[HSE06] MnRuTe4 (space group No. 10): theoretical band gap = 0.0 eV
[r2SCAN] CdAs2 (space group No. 98): theoretical band gap = 0.6 eV [experimental value: band gap 1.0 eV (298 K)]
[HISS] V3S3SeTe2 (space group No. 8) (remark: doubtful: the k-points may have missed a band edge, or a crossing of bands): theoretical band gap = 0.8 eV
[rMS-RPBEl] BaMg2PtAu (space group I4mm): theoretical band gap = 0.0 eV